{"formula": "VRuIrGa", "sg": "F-43m", "case": "(110) surface, 8.5 Å film", "xc": "vdW-DF-cx", "remark": "doubtful: it includes the strain energy of another functional's geometry", "E_surf [J/m²]": 2.31}
{"formula": "Ba2Zr3O8", "sg": "C2/m", "case": "(110) surface, 5.7 Å film", "xc": "rigid-ion Morse (force field)", "E_surf [J/m²]": 1.25}
{"formula": "monoclinic Bi2O2Sr2Te3", "sg": "C2/m", "case": "(010) surface plane, 4.2 Å slab", "xc": "WC", "remark": "doubtful: it includes the strain energy of another functional's geometry", "E_surf [J/m²]": 0.44}
{"formula": "Y6PtZn5", "sg": "Cmmm", "case": "(010) surface, 14.9 Å film", "xc": "PET-MAD-S 1.6 (machine-learned potential)", "E_surf [J/m²]": 1.16}
{"formula": "tetragonal MoO6TaV", "sg": "P-421m", "case": "(101) surface plane, 8.3 Å slab", "xc": "MS1", "remark": "doubtful: it includes the strain energy of another functional's geometry", "E_surf [J/m²]": 1.52}
{"formula": "orthorhombic Al2LaPt3", "sg": "Cmcm", "case": "(110) surface plane, 12.7 Å slab", "xc": "SCAN+rVV10", "remark": "doubtful: it includes the strain energy of another functional's geometry", "E_surf [J/m²]": 1.85}
{"formula": "orthorhombic Pt3Ti2", "sg": "Cmcm", "case": "(010) surface plane, 4.7 Å slab", "xc": "MACE-MPA-0 (machine-learned potential)", "E_surf [J/m²]": 1.29}
{"formula": "tetragonal Ir3Rh5", "sg": "P4/mmm", "case": "(110) surface plane, 9.5 Å slab", "xc": "HISS", "remark": "doubtful: it includes the strain energy of another functional's geometry", "E_surf [J/m²]": 3.13}
{"formula": "fcc Ni", "case": "(111) surface plane, 10.0 Å slab", "xc": "DFT (r2SCAN)", "remark": "doubtful: it includes the strain energy of another functional's geometry", "E_surf [J/m²]": 2.11, "measured": "Ni (Fm-3m): mean surface energy 2.28 J/m² (crystal-vapor)"}
{"formula": "BeZnTe2", "sg": "I-42d", "case": "(110) surface, 10.3 Å film", "xc": "r²SCAN+SOC", "E_surf [J/m²]": 0.37}
{"formula": "orthorhombic Ga2HfZn2", "sg": "Cmcm", "case": "(110) surface plane, 7.6 Å slab", "xc": "hybrid DFT (HSE06)", "remark": "doubtful: it includes the strain energy of another functional's geometry", "E_surf [J/m²]": 1.50}
{"formula": "monoclinic Ag2GeTe3", "sg": "Cc", "case": "(010) surface plane, 6.7 Å slab", "xc": "DFT-PBEsol", "E_surf [J/m²]": 0.29}
{"formula": "hexagonal AgNiS2", "sg": "P63/mmc", "case": "(11-20) surface plane, 8.3 Å slab", "xc": "MACE-MPA-0 (machine-learned potential)", "E_surf [J/m²]": 0.42}
{"formula": "HgZn4S2Te3", "sg": "R3m", "case": "(11-20) surface, 8.3 Å film", "xc": "mBEEF", "remark": "doubtful: it includes the strain energy of another functional's geometry", "E_surf [J/m²]": 0.11}
{"formula": "orthorhombic B2Ni3Pd", "sg": "Fmm2", "case": "(110) surface plane, 3.7 Å slab", "xc": "hybrid DFT (HSE06)", "remark": "doubtful: it includes the strain energy of another functional's geometry", "E_surf [J/m²]": 1.74}
{"formula": "cubic LuMoO6Ra2", "sg": "Fm-3m", "case": "(110) surface plane, 8.9 Å slab", "xc": "DFT (r2SCAN)", "E_surf [J/m²]": 1.31}
{"formula": "tetragonal N5Ti2V2Zr", "sg": "I4/mmm", "case": "(110) surface plane, 6.4 Å slab", "xc": "hybrid DFT (HSE06)", "remark": "doubtful: it includes the strain energy of another functional's geometry", "E_surf [J/m²]": 0.48}
{"formula": "HfTi2SiO8", "sg": "Cmm2", "case": "(100) surface, 9.6 Å film", "xc": "r²SCAN+D3(BJ)", "E_surf [J/m²]": 1.25}
{"formula": "tetragonal C4NbTa2Ti", "sg": "P4mm", "case": "(110) surface plane, 4.4 Å slab", "xc": "PET-OMAD-S (machine-learned potential)", "E_surf [J/m²]": 1.84}
{"formula": "tetragonal ordered MgS0.5Te0.5", "sg": "I-42d", "case": "(110) surface plane, 4.3 Å slab", "xc": "MS1", "E_surf [J/m²]": 0.37}
{"formula": "trigonal Ga2Ir2LaSr", "sg": "P-3m1", "case": "(11-20) surface plane, 4.3 Å slab", "xc": "r²SCAN+rVV10+SOC", "remark": "doubtful: it includes the strain energy of another functional's geometry", "E_surf [J/m²]": 1.15}
{"formula": "tetragonal Mg2Ru2Sn", "sg": "P4/mbm", "case": "(100) surface plane, 13.2 Å slab", "xc": "hybrid DFT (HSE06)", "remark": "doubtful: it includes the strain energy of another functional's geometry", "E_surf [J/m²]": 1.52}
{"formula": "rhombohedral Al4Ir3", "sg": "R-3m", "case": "(0001) surface plane, 13.5 Å slab", "xc": "DFT (LDA)", "remark": "doubtful: it includes the strain energy of another functional's geometry", "E_surf [J/m²]": 1.77}
{"formula": "monoclinic ordered Mg0.4Cd0.4Hg0.2S", "sg": "Cm", "case": "(010) surface plane, 6.1 Å slab", "xc": "MACE-MPA-0 (machine-learned potential)", "E_surf [J/m²]": 0.42}